formula, case, functional, remark, "bulk-to-segregation-site energy difference for the solute, substitutional in bulk RhAl as reference (negative = exothermic segregation) [eV]"
Ag substituting for Al at the Σ5 (310)[001] symmetric tilt grain boundary in CsCl-type RhAl, "substituting for Al 1.9 Å from the boundary plane, one solute atom per 0.84 nm²", DFT (r2SCAN), not checked against measurements, -0.05